Computed values

Calculations on Hf10MoGe5 [Pm] (middle one of the dopant pairs) with OFR2 yield a N(E) within ~0.4 eV of EF of 0.659 states/eV per atom. Calculations on PuOsB4 [Cmmm] with HSE06 (remark: not the ground state) yield a N(E) within ~0.4 eV of EF of 0.117 states/eV per atom, a spin polarisation near the Fermi level of 21.48 % and a maximum site-projected spin moment of 4.422 Bohr magnetons. Calculations on NiCu5Al2 [P4/mmm] with HSE06 yield a N(E) within ~0.4 eV of EF of 0.272 states/eV per atom. With PBEsol, we obtain for a neutral P vacancy (site 2 of 3) in La2Rh3ZnP4 [P-4m2] (30-atom cell) a N(E) within ~0.4 eV of EF of 0.414 states/eV per atom. Calculations on Si5C [P-4m2] with HLE17 yield a N(E) within ~0.4 eV of EF of 0.012 states/eV per atom. Calculations on Mo3VS4Te4 [Pm] with r2SCAN+D3(BJ)-ATM yield a N(E) within ~0.4 eV of EF of 0.329 states/eV per atom. With r2SCAN, we obtain for Nb substituting for W in WMn2Si [Fm-3m] (1 in 8) a N(E) within ~0.4 eV of EF of 0.530 states/eV per atom. Calculations on Pt4Ag [I4/m] with v2-sregTM yield a N(E) within ~0.4 eV of EF of 1.084 states/eV per atom. Calculations on a Ga_{Al} center in YAlGe [I4/mmm] (1/10 substitution) with PBEsol yield a N(E) within ~0.4 eV of EF of 0.424 states/eV per atom. Calculations on a neutral V_{Zn} center (4-fold site) in BaPtZn3 [I4mm] (supercell size: 25 atoms) with PBEsol yield a N(E) within ~0.4 eV of EF of 0.464 states/eV per atom. With LDA, we obtain for Cu4GaP10 [R3m] a N(E) within ~0.4 eV of EF of 0.335 states/eV per atom. With r2SCAN, we obtain for an Os_{Fe} center in FeSi [Pm-3m] (12.5% Os substitution) a N(E) within ~0.4 eV of EF of 0.334 states/eV per atom. Calculations on fluorite-type AuIn2 with r2SCAN yield a N(E) within ~0.4 eV of EF of 0.328 states/eV per atom. With PBEsol, we obtain for a Hg_{Ga} center in MAX-phase Ti2GaN (1/8 substitution) a N(E) within ~0.4 eV of EF of 0.434 states/eV per atom. Calculations on a Li_{Ag} center in hcp Ag [P63/mmc] (6.25% Li substitution) with PBEsol yield a N(E) within ~0.4 eV of EF of 0.287 states/eV per atom. With TM, we obtain for CaMgNiGe2 [I-4m2] a N(E) within ~0.4 eV of EF of 0.493 states/eV per atom. With rVV10, we obtain for Ta2CrSe4Te2 [P3m1] (remark: not the ground state; doubtful) a N(E) within ~0.4 eV of EF of 0.663 states/eV per atom. Calculations on a Pd_{Rh} center (site 1 of 3) in Sc2Ir3Rh3B4 [P2/m] (1/6 substitution) with PBEsol yield a N(E) within ~0.4 eV of EF of 0.406 states/eV per atom. With r2SCAN+D3(BJ), we obtain for a neutral Sc vacancy in Sc3SiC [Pm-3m] (40-atom cell) a N(E) within ~0.4 eV of EF of 0.353 states/eV per atom. With HISS, we obtain for Hf substituting for Ta in TaNbMo2 [P4/mmm] (1 in 8) a N(E) within ~0.4 eV of EF of 0.667 states/eV per atom. With r2SCAN, we obtain for a neutral Hf_{Al} center in Hf3Rh2PdAl3 [P31m] (supercell size: 27 atoms) a N(E) within ~0.4 eV of EF of 0.503 states/eV per atom. Calculations on Zn substituting for Ni in BiNiF6 [R-3] (1 in 4) with LDA yield a N(E) within ~0.4 eV of EF of 0.255 states/eV per atom and a maximum site-projected spin moment of 0.633 Bohr magnetons. With r2SCAN, we obtain for a neutral Au_{i} center in Sr2Au3Sn4Ge [P-4m2] (supercell size: 30 atoms) a N(E) within ~0.4 eV of EF of 0.322 states/eV per atom. Calculations on L10 NbIr with r2SCAN+rVV10 yield a N(E) within ~0.4 eV of EF of 0.802 states/eV per atom.